underdense amorphous InGaZnO4 of density 5.24 g/cm³, O atom (of a hydroxyl; neighbours Ga at 1.96 Å (which has 4 O), Zn at 2.04 Å (5 O), In at 2.52 Å (6 O); H at 0.984 Å; 0.98 Å from the defect) at interstitial H (charge +1; as a hydroxyl; nearest metals Ga at 2.4 Å, Zn at 2.5 Å, In at 2.9 Å, Zn at 2.9 Å and Zn at 3.0 Å), spectrum broadened by 1 eV, photon energies calibrated using the experimental ZnO peak / r²SCAN with a full core hole (remark: such values missed their lab check; a learned potential made the glass; includes a lasting rearrangement of the glass) / O K-edge XANES onset energy at σ = 0.25 Mb 533.93 eV / O K-edge absorption centroid position in the 528–548 eV window 539.31 eV / energy of the sole O K-edge XANES peak 537.2 eV
amorphous phase of In-Ga-Zn-O with 1:2:1 cation stoichiometry, O atom (neighbours Ga at 1.86 Å (which has 4 O), Ga at 1.88 Å (4 O), Zn at 2.08 Å (4 O)), defect-free melt-quenched model 5, after rearrangement to a lower-energy configuration, 1 eV broadening, energies calibrated against the measured peak of ZnO / r²SCAN with half a core hole (remark: such values missed their lab check; a learned potential made the glass) / O K-edge XANES onset energy at σ = 0.25 Mb 532.29 eV / O K-edge absorption centroid position in the 528–548 eV window 538.90 eV / O K-edge XANES peak energy (peak 1 of 3) 535.6 eV / absorption peak position E_peak at the O K edge (peak 2 of 3) 538.3 eV / energy of the 3rd of 3 absorption maxima at the oxygen K edge 545.0 eV
amorphous phase of In-Ga-Zn-O with 1:3:2 cation stoichiometry, O atom (neighbours Ga at 1.85 Å (which has 4 O), Ga at 1.87 Å (4 O), In at 2.13 Å (5 O)), pristine, quenched model 7, 1 eV broadening, energies calibrated against the measured ZnO peak / r²SCAN with half a core hole (remark: such values missed their lab check; a learned potential made the glass) / O K-edge XANES onset energy at σ = 0.25 Mb 532.54 eV / O K-edge absorption centroid position in the 528–548 eV window 539.19 eV / O K-edge XANES peak energy (peak 1 of 4) 534.2 eV / absorption peak position E_peak at the O K edge (peak 2 of 4) 535.7 eV / energy of the 3rd of 4 absorption maxima at the oxygen K edge 538.0 eV / location of the 4th of 4 maxima in the O K-edge absorption cross-section 542.5 eV
amorphous In-Ga-Zn oxide (In:Ga:Zn = 5:1:3), O atom (neighbours Zn at 1.99 Å (which has 3 O), In at 2.13 Å (5 O), In at 2.25 Å (6 O), In at 2.41 Å (5 O); 2.51 Å from the defect) at an O vacancy (charge 0; the missing O was bonded to 2 In and 2 Zn; nearest metals Zn at 1.6 Å, Zn at 1.7 Å, In at 2.0 Å, In at 2.3 Å and Ga at 3.3 Å), 1 eV broadening, energy scale calibrated to ZnO's measured peak / r²SCAN with a full core hole (remark: such values missed their lab check; a learned potential made the glass; the structure isn't a minimum in HSE06) / O K-edge XANES onset energy at σ = 0.25 Mb 530.71 eV / O K-edge absorption centroid position in the 528–548 eV window 538.11 eV / O K-edge XANES peak energy (peak 1 of 3) 532.9 eV / absorption peak position E_peak at the O K edge (peak 2 of 3) 538.0 eV / energy of the 3rd of 3 absorption maxima at the oxygen K edge 542.6 eV
amorphous In-Zn oxide (In:Zn = 2:1), O atom (neighbours Zn at 1.86 Å (which has 4 O), In at 2.09 Å (5 O), In at 2.09 Å (6 O)), defect-free, quenched sample 6, 1 eV broadening, energy scale calibrated to ZnO's measured peak / r²SCAN with a full core hole (remark: such values missed their lab check; a learned potential made the glass) / O K-edge XANES onset energy at σ = 0.25 Mb 531.26 eV / O K-edge absorption centroid position in the 528–548 eV window 538.61 eV / O K-edge XANES peak energy (peak 1 of 4) 534.3 eV / absorption peak position E_peak at the O K edge (peak 2 of 4) 537.9 eV / energy of the 3rd of 4 absorption maxima at the oxygen K edge 540.0 eV / location of the 4th of 4 maxima in the O K-edge absorption cross-section 544.2 eV
amorphous phase of In-Ga-Zn-O with 1:4:1 cation stoichiometry, O atom (neighbours Ga at 1.90 Å (which has 4 O), Ga at 1.93 Å (4 O), Ga at 1.94 Å (5 O)), pristine, quenched model 7, 1 eV broadening, energies calibrated against the measured ZnO peak / r²SCAN with a full core hole (remark: such values missed their lab check; a learned potential made the glass) / O K-edge XANES onset energy at σ = 0.25 Mb 532.77 eV / O K-edge absorption centroid position in the 528–548 eV window 538.76 eV / O K-edge XANES peak energy (peak 1 of 3) 534.9 eV / absorption peak position E_peak at the O K edge (peak 2 of 3) 536.5 eV / energy of the 3rd of 3 absorption maxima at the oxygen K edge 540.8 eV
amorphous ternary oxide containing indium and gallium in a mole ratio of 1 to 1, O atom (neighbours Ga at 1.91 Å (which has 5 O), In at 2.10 Å (5 O), In at 2.12 Å (6 O)), pristine, quenched model 8, 1 eV broadening, energies calibrated against the measured ZnO peak / r²SCAN with a full core hole (remark: such values missed their lab check; a learned potential made the glass) / O K-edge XANES onset energy at σ = 0.25 Mb 531.67 eV / O K-edge absorption centroid position in the 528–548 eV window 538.57 eV / O K-edge XANES peak energy (peak 1 of 4) 534.0 eV / absorption peak position E_peak at the O K edge (peak 2 of 4) 538.2 eV / energy of the 3rd of 4 absorption maxima at the oxygen K edge 540.0 eV / location of the 4th of 4 maxima in the O K-edge absorption cross-section 543.7 eV
amorphous phase of In-Ga-Zn-O with 5:1:6 cation stoichiometry, O atom (neighbours Zn at 2.03 Å (which has 5 O), In at 2.06 Å (5 O), In at 2.14 Å (5 O), In at 2.34 Å (6 O)), pristine, quenched model 5, 1 eV broadening, energies calibrated against the measured ZnO peak / r²SCAN with a full core hole (remark: such values missed their lab check; a learned potential made the glass) / O K-edge XANES onset energy at σ = 0.25 Mb 531.72 eV / O K-edge absorption centroid position in the 528–548 eV window 538.26 eV / O K-edge XANES peak energy (peak 1 of 3) 534.3 eV / absorption peak position E_peak at the O K edge (peak 2 of 3) 538.6 eV / energy of the 3rd of 3 absorption maxima at the oxygen K edge 547.1 eV
amorphous In2O3, O atom (neighbours In at 2.14 Å (which has 5 O), In at 2.15 Å (6 O), In at 2.21 Å (5 O), In at 2.38 Å (6 O); 2.42 Å from the defect) at an O vacancy (charge 0; the missing O was bonded to 4 In; nearest metals In at 2.0 Å, In at 2.2 Å, In at 2.5 Å, In at 2.5 Å and In at 3.4 Å), spectrum broadened by 1 eV, photon energies calibrated using the experimental ZnO peak / LAK with a full core hole on r²SCAN geometries (remark: such values missed their lab check; a learned potential made the glass; it may ionize in a larger cell) / O K-edge XANES onset energy at σ = 0.25 Mb 530.62 eV / O K-edge absorption centroid position in the 528–548 eV window 538.20 eV / O K-edge XANES peak energy (peak 1 of 3) 533.5 eV / absorption peak position E_peak at the O K edge (peak 2 of 3) 535.5 eV / energy of the 3rd of 3 absorption maxima at the oxygen K edge 539.3 eV
amorphous In-Ga oxide (In:Ga = 2:1), O atom (neighbours Ga at 1.80 Å (which has 4 O), In at 2.07 Å (5 O), In at 2.32 Å (5 O)), defect-free, quenched sample 3, 1 eV broadening, energy scale calibrated to ZnO's measured peak / r²SCAN with a full core hole (remark: such values missed their lab check; a learned potential made the glass) / O K-edge XANES onset energy at σ = 0.25 Mb 531.51 eV / O K-edge absorption centroid position in the 528–548 eV window 538.66 eV / O K-edge XANES peak energy (peak 1 of 4) 533.3 eV / absorption peak position E_peak at the O K edge (peak 2 of 4) 537.3 eV / energy of the 3rd of 4 absorption maxima at the oxygen K edge 539.5 eV / location of the 4th of 4 maxima in the O K-edge absorption cross-section 545.7 eV
amorphous ternary oxide containing indium and gallium in a mole ratio of 1 to 5, O atom (neighbours Ga at 1.83 Å (which has 5 O), Ga at 1.96 Å (5 O), In at 2.13 Å (6 O)), pristine, quenched model 7, 1 eV broadening, energies calibrated against the measured ZnO peak / LAK with a full core hole on r²SCAN geometries (remark: such values missed their lab check; a learned potential made the glass) / O K-edge XANES onset energy at σ = 0.25 Mb 532.33 eV / O K-edge absorption centroid position in the 528–548 eV window 538.67 eV / O K-edge XANES peak energy (peak 1 of 2) 534.7 eV / absorption peak position E_peak at the O K edge (peak 2 of 2) 540.1 eV
amorphous In-Zn oxide (In:Zn = 1:1), O atom (neighbours Zn at 1.94 Å (which has 4 O), Zn at 2.04 Å (4 O), In at 2.17 Å (6 O), In at 2.45 Å (4 O); 3.85 Å from the defect) at an O vacancy (charge 0; the missing O was bonded to 1 In and 2 Zn; nearest metals Zn at 1.7 Å, In at 1.8 Å, Zn at 2.3 Å, Zn at 3.4 Å and Zn at 3.5 Å), 1 eV broadening, energy scale calibrated to ZnO's measured peak / LAK with a full core hole on r²SCAN geometries (remark: such values missed their lab check; a learned potential made the glass; the structure isn't a minimum in HSE06) / O K-edge XANES onset energy at σ = 0.25 Mb 531.52 eV / O K-edge absorption centroid position in the 528–548 eV window 538.19 eV / energy of the sole O K-edge XANES peak 534.4 eV